DFT results

| Compound | Symmetry | Case | Functional | Remark | Mean electron effective mass [m_e] |
|---|---|---|---|---|---|
| ScYAl₂O₆ | No. 164 | - | r2SCAN | - | 0.43 |
| C₉H₈ClNO₃ | No. 2 | - | HSE06+D3 | - | 3.70 |
| C₂H₇N₃Se₂ | No. 2 | - | LDA | - | 1.97 |
| CsMnCl3 | Pm-3m | - | GAM | - | 1.02 |
| C17H22B10 | P-1 | at 0.5 GPa | r²SCAN+D3(BJ)-ATM | doubtful: the cell isn't fully relaxed | 4.85 |
| Mg₄SeSTe₂ | No. 1 | - | r2SCAN | - | 0.25 |
| BiNbO₄ | No. 141 | - | r2SCAN | - | 0.50 |
| CdBe2ZnS4 | P3m1 | - | HSE06 | - | 0.31 |
| CsCuC₂ | No. 123 | same cell size and shape as RbCuC₂ | r²SCAN+D3(BJ) | - | 0.40 |
| C₂₂H₁₄N₂O₂S | No. 15 | biaxial ε∥ = +1.6%, (100) plane | r²SCAN+D4 | doubtful | 4.14 |
| LiScSe2 | P3m1 | - | HSE06 | - | 0.82 |
| GdAgOS | No. 129 | - | r2SCAN | - | 0.30 |
| Zn₂AlNSe₂ | No. 36 | - | PBEsol+D3(BJ) | - | 0.15 |
| C2N2O3 | Pnma | - | r²SCAN+D3(BJ) | - | 1.84 |
| Sr₄N₂FI | No. 166 | - | r2SCAN | - | 0.35 |
| C₅H₅ClIAs | No. 11 | - | r²SCAN+D3(BJ) | doubtful | 1.66 |
| C8H14O4 | P1 | at 1 GPa | SOGGA11 | doubtful | 7.74 |
| Na₉NTe₃ | No. 221 | - | HSE06 | - | 0.19 |
| Pb₂Cd₄Se₃Te₃ | No. 8 | - | GLLB-SC | - | 0.54 |
| CdZn₄SSe₄ | No. 119 | - | GAM | - | 0.10 |
| C8H18N2Te4 | C2/m | +0.75% biaxial strain in the (100) plane | r²SCAN+D3(BJ) | - | 1.28 |
| Zn₂SnGeN₄ | No. 31 | biaxial ε∥ = +2.25%, (010) plane | PBEsol | - | 0.08 |
| triclinic Mg₂V₂O₇ | - | - | PBEsol | doubtful | 5.27 |
| Sc₂Al₃P₃S₃ | No. 25 | - | AM05 | - | 1.25 |